Simulation summary

r²SCAN+rVV10 run on monolayer GaS on TaSe2 finished: work of separation without relaxation = 0.251 J/m2, interlayer spacing at the contact = 3.40 Å, contact work function = 5.61 eV, vacuum level change (sheet-covered minus bare surface) = -0.179 eV
r²SCAN+rVV10 run on monolayer WS2/Ti2CCl2 interface finished: work of separation without relaxation = 0.298 J/m2, interlayer spacing at the contact = 3.23 Å, contact work function = 4.62 eV, vacuum level change (sheet-covered minus bare surface) = 0.134 eV
r²SCAN+rVV10 run on monolayer MoS2/TiS2 interface finished: work of separation without relaxation = 0.282 J/m2, interlayer spacing at the contact = 3.30 Å, contact work function = 5.98 eV, vacuum level change (sheet-covered minus bare surface) = -0.158 eV
r²SCAN+rVV10 run on monolayer WSi2N4/Cu(110) interface finished: work of separation without relaxation = 0.516 J/m2, interlayer spacing at the contact = 2.61 Å, contact work function = 4.51 eV, vacuum level change (sheet-covered minus bare surface) = -1.21 eV
r²SCAN+rVV10 run on monolayer WSSe (S side down)/TaC(100) interface finished: work of separation without relaxation = 0.610 J/m2, interlayer spacing at the contact = 3.05 Å, contact work function = 3.62 eV, vacuum level change (sheet-covered minus bare surface) = -0.0683 eV
r²SCAN+rVV10 run on monolayer α-In2Se3 (tetrahedral In down)/PtTe2 interface finished: work of separation without relaxation = 0.303 J/m2, interlayer spacing at the contact = 3.04 Å, contact work function = 4.36 eV, vacuum level change (sheet-covered minus bare surface) = 1.30 eV
r²SCAN+rVV10 run on monolayer SnO on Pd(111) (remark: the sheet didn't stay whole) finished: work of separation without relaxation = 2.43 J/m2, interlayer spacing at the contact = 2.17 Å, contact work function = 5.32 eV, vacuum level change (sheet-covered minus bare surface) = -1.21 eV
r²SCAN+rVV10 run on monolayer α-In2Se3 (octahedral In down)/1T-TaSe2 interface finished: work of separation without relaxation = 0.276 J/m2, interlayer spacing at the contact = 3.37 Å, contact work function = 4.83 eV, vacuum level change (sheet-covered minus bare surface) = -0.856 eV
r²SCAN+rVV10 run on monolayer PbI2/TaC(100) interface finished: work of separation without relaxation = 0.360 J/m2, interlayer spacing at the contact = 3.36 Å, contact work function = 3.62 eV, vacuum level change (sheet-covered minus bare surface) = 0.0183 eV
r²SCAN+rVV10 run on monolayer SnO/Al(111) interface finished: work of separation without relaxation = 0.469 J/m2, interlayer spacing at the contact = 2.79 Å, contact work function = 4.11 eV, vacuum level change (sheet-covered minus bare surface) = -0.304 eV
r²SCAN+rVV10 run on monolayer MoS2/PdBi2 interface finished: work of separation without relaxation = 0.375 J/m2, interlayer spacing at the contact = 3.39 Å, contact work function = 3.81 eV, vacuum level change (sheet-covered minus bare surface) = 0.672 eV
r²SCAN+rVV10 run on monolayer PtTe2 on ZrSiS finished: work of separation without relaxation = 0.332 J/m2, interlayer spacing at the contact = 3.19 Å, contact work function = 4.79 eV, vacuum level change (sheet-covered minus bare surface) = -0.00310 eV